{"compound": "the gas-phase dissociative ionization e⁻ + ZnH(vinyl) → ZnH + C2H3⁺ + 2 e⁻", "method": "r²SCAN-D4//ωB97X-D3(BJ)", "remark": "not checked against measurements", "0 K thermochemical threshold energy [eV]": 11.96}
{"compound": "the gas-phase dissociative ionization e⁻ + MoCp(OMe) → Mo(OMe)⁺ + Cp + 2 e⁻", "method": "B2GP-PLYP-D3(BJ)//ωB97X-D3(BJ)", "remark": "not checked against measurements", "0 K thermochemical threshold energy [eV]": 11.51}
{"compound": "ion-pair production in the gas phase (e + C2HF5 → C2F5⁺ + H⁻ + e)", "system": "parent molecule: pentafluoroethane", "method": "ωB97M-V//ωB97X-D3(BJ)", "remark": "not checked against measurements", "0 K thermochemical threshold energy [eV]": 12.75}
{"compound": "electron-impact cracking of SeF3 gas to SeF2⁺ + F + 2e⁻", "method": "r²SCAN-D4//ωB97X-D3(BJ)", "remark": "not checked against measurements", "0 K thermochemical threshold energy [eV]": 12.69}
{"compound": "gas-phase ion-pair formation e⁻ + InMe(vinyl) → In(vinyl)⁺ + CH3⁻ + e⁻", "method": "CCSD(T)//ωB97X-D3(BJ)", "remark": "not checked against measurements", "0 K thermochemical threshold energy [eV]": 8.52}
{"compound": "the gas-phase dissociative electron attachment e⁻ + InMe(NEtMe) → InMe⁻ + NEtMe", "method": "r²SCAN-D4//ωB97X-D3(BJ)", "remark": "not checked against measurements", "0 K thermochemical threshold energy [eV]": 0.77}
{"compound": "gas-phase dissociative ionization e⁻ + AlMe(vinyl) → AlMe + C2H3⁺ + 2 e⁻", "method": "ωB97M-V//ωB97X-D3(BJ)", "remark": "not checked against measurements", "0 K thermochemical threshold energy [eV]": 10.57}
{"compound": "the gas-phase dissociative ionization e⁻ + CH3CF3 → CH3CF2 + F⁺ + 2 e⁻", "system": "parent molecule: 1,1,1-trifluoroethane", "method": "B2GP-PLYP-D3(BJ)//ωB97X-D3(BJ)", "remark": "this method's mean absolute error is over its lab check's limit", "0 K thermochemical threshold energy [eV]": 22.69}
{"compound": "gas-phase dissociative ionization e⁻ + Hf(NMe2)3 → Hf(NMe2)2⁺ + NMe2 + 2 e⁻", "method": "B2GP-PLYP-D3(BJ)//ωB97X-D3(BJ)", "remark": "not checked against measurements", "0 K thermochemical threshold energy [eV]": 9.51}
{"compound": "gas-phase dissociative ionization e⁻ + ZnH(hmds) → ZnH + hmds⁺ (rearranged) + 2 e⁻", "system": "hmds: bis(trimethylsilyl)amido", "method": "r²SCAN-D4//ωB97X-D3(BJ)", "remark": "not checked against measurements", "0 K thermochemical threshold energy [eV]": 9.61}
{"compound": "gas-phase dissociative ionization e⁻ + MgCl(NHtBu) → MgCl⁺ + NHtBu + 2 e⁻", "method": "ωB97M-V//ωB97X-D3(BJ)", "remark": "not checked against measurements", "0 K thermochemical threshold energy [eV]": 10.97}
{"compound": "dissociative attachment process e + Nb(O)H2 → O + NbH2⁻ in the gas phase", "method": "r²SCAN-D4//ωB97X-D3(BJ)", "remark": "not checked against measurements", "0 K thermochemical threshold energy [eV]": 6.72}
{"compound": "gas-phase dissociative electron attachment e⁻ + SnH3(OMe) → SnH3⁻ + OCH3", "method": "CCSD(T)//ωB97X-D3(BJ)", "remark": "not checked against measurements", "0 K thermochemical threshold energy [eV]": 1.47}
{"compound": "gas-phase dissociative ionization e⁻ + Ir(C5Me5)(cod) → Ir(cod) + C5Me5⁺ + 2 e⁻", "system": "cod: 1,5-cyclooctadiene", "method": "ωB97M-V//ωB97X-D3(BJ)", "remark": "not checked against measurements", "0 K thermochemical threshold energy [eV]": 12.03}
{"compound": "gas-phase ion-pair formation e⁻ + TiCl3(OMe) → TiCl3⁻ + OCH3⁺ (rearranged) + e⁻", "method": "CCSD(T)//ωB97X-D3(BJ)", "remark": "not checked against measurements; some of this molecule's thresholds have a large triples correction", "0 K thermochemical threshold energy [eV]": 9.50}
{"compound": "dissociative attachment process e + OCH3 → H⁻ + HCHO in the gas phase", "system": "parent molecule: methoxy radical", "method": "B2GP-PLYP-D3(BJ)//ωB97X-D3(BJ)", "remark": "not checked against measurements", "0 K thermochemical threshold energy [eV]": 0.34}